Computed values

According to r2SCAN-D4//ωB97X-D3(BJ), the gas-phase ion-pair formation e⁻ + InMe2(O2CH) → InMe2⁺ + O2CH⁻ + e⁻ (remark: not checked against measurements) has a thermochemical threshold energy at 0 K of 7.06 eV.

At the r2SCAN+rVV10 level, a 3-atom Co cluster on Mo(110) (lowest form found, unreacted with the surface) (remark: this method missed its lab check; its magnetic state differs between methods) shows a binding energy per atom against isolated adatoms (positive if bound) of 0.19 eV, an energy to detach one atom as an isolated adatom of 0.32 eV and a binding energy per atom against free atoms (positive if bound) of 4.43 eV.

According to transition-state theory on r2SCAN+rVV10, MoCl5 adsorbed on a full inhibitor layer of benzotriazole (bound by benzotriazole + NH2* → C6H4N3* + NH3; 3.4 per nm²) on amorphous Si3N4, surface groups: 4.3 NH2/nm² + 4.3 NH/nm² (1.16 nm² supercell, gas pressure 10 Pa) (remark: not checked against measurements; one patch of a glass that a learned potential made; the slab has a lower form; with estimated vibrations) has a log10 of the equilibrium fractional coverage by the intact molecule, ignoring reactions (400 °C) of -8.2.

At the LAK on r2SCAN geometries level, an O atom (bonded to 1 In, 1 Ga and 1 Zn; 2.42 Å from the defect) at interstitial H (charge +1; as a hydroxyl; nearest metals Ga at 2.4 Å, Zn at 2.5 Å, Zn at 2.7 Å, Zn at 2.8 Å and Ga at 3.0 Å) in amorphous InGaZnO4 (remark: such values missed their lab check; a learned potential made the glass) shows a quadrupole coupling C_Q of ¹⁷O of 4.99 MHz.

At the PBE0-D3(BJ)//ωB97X-D3(BJ) level, gaseous CHI (name: iodomethylene) (remark: not checked against measurements; a ground state's spin is unsure) shows a vertical electron affinity of 1.60 eV and an adiabatic electron affinity of 1.84 eV.

At the RPBE//rev-vdW-DF2 level, the reaction Hacac* → acac* + H* on Al/Rh-terminated RhAl(110) (Hacac: acetylacetone (enol), acac: acetylacetonate) (remark: the reactant is unbound in this method, so this means little) shows an activation barrier from the adsorbed reactant of 0.42 eV.

According to r2SCAN+rVV10 in VASP, SbH3 adsorbed on bare Cu(111) (coverage 1.14 per nm², intact) (remark: this method missed its lab check; at best metastable, as a reacted form is lower in r2SCAN+rVV10) has an adsorption energy (negative if bound) of -0.86 eV.

According to LAK on r2SCAN geometries, a Zn atom (bonded to 4 O; 3.16 Å from the defect) at an O vacancy (charge +2; the missing O was bonded to 1 In and 3 Zn; nearest metals Zn at 2.2 Å, In at 2.4 Å, Zn at 2.8 Å, Ga at 3.0 Å and Zn at 3.0 Å) in amorphous InGaZnO_x (In/Ga/Zn molar ratio 1/3/6) (remark: such values missed their lab check; a learned potential made the glass) has a quadrupole coupling C_Q of ⁶⁷Zn of 24.9 MHz.